First-principles data

[rev-vdW-DF2] H₂_ad → 2 H_ad on Ru(101̄5) with a preadsorbed H layer of 14.8 atoms nm⁻², simulation cell of 1.35 nm² in the surface plane (remark: the layer has a lower arrangement that the search missed): dTS(H–H) of the breaking bond = 1.16 Å, imaginary frequency of the transition state (magnitude, rigid slab) = 669 cm^-1, q_Bader(ads) at the TS = -0.10 e, zero-point energy contribution to the forward activation barrier = -0.08 eV
[rev-vdW-DF2] reaction H2* → 2 H* on Al-terminated RuAl(100) precovered with 20.5 H per nm², simulation cell of 1.07 nm² in the surface plane: dTS(H–H) of the breaking bond = 1.09 Å, imaginary frequency of the transition state (magnitude, rigid slab) = 1273 cm^-1, q_Bader(ads) at the TS = -0.67 e, zero-point energy contribution to the forward activation barrier = -0.12 eV